Calculated properties

compound & symmetry & case & functional & result \\
\hline
ordered PbS$_{0.5}$Te$_{0.5}$ & R$\bar{3}$m & +1% biaxial strain in the (11-20) plane & TPSS & calculated E$_{g}$ (direct) 0.572 eV \\
Bi2ScAlO6 & P-6m2 & - & PBEsol & bulk elastic modulus 156 GPa \\
GeSiN$_{2}$O & Cc & +0.5% biaxial strain in the (100) plane & PBE & calculated energy gap 3.60 eV \\
NiPtFe$_{2}$ & Pmmm & - & SevenNet-0 (machine-learned potential) & E$_{form}$ -0.07 eV/atom \\